Computed values

Within revPBE, Si5C3Ge2 [R3m, no. 160] is found to have a density of states within about 0.4 eV of the Fermi level of 0.179 states/eV per atom.
Within optB86b-vdW, Cu2Ag4GaSn [Amm2] is found to have a density of states within about 0.4 eV of the Fermi level of 0.301 states/eV per atom.
Within SCAN, WMoP2As2 [P1, no. 1] is found to have a density of states within about 0.4 eV of the Fermi level of 0.179 states/eV per atom.
V_In× in Mg3ZnIn2 [P-62m, no. 189] (36-atom cell) was studied in DFT (PBEsol), where its density of states within about 0.4 eV of the Fermi level equals 0.397 states/eV per atom.
P_C in Si3CGe2 [I-4m2, no. 119] (1 in 5) was studied in DFT (r2SCAN), where its density of states within about 0.4 eV of the Fermi level equals 0.127 states/eV per atom.
Within DFT (r2SCAN), Cd_Re in ReSi [P2_13, no. 198] (1 in 16) is found to have a density of states within about 0.4 eV of the Fermi level of 0.560 states/eV per atom.
ZrMoN2 [P-6m2, no. 187] was studied in LAK, where its density of states within about 0.4 eV of the Fermi level equals 0.370 states/eV per atom.
Mo_W× in WMoCuAl5 [Cmmm, no. 65] (under +1.5% of biaxial strain in the (110) plane (on the ordered crystal's own axes), 32-atom cell) was studied in DFT (PBE), where its density of states within about 0.4 eV of the Fermi level equals 0.192 states/eV per atom.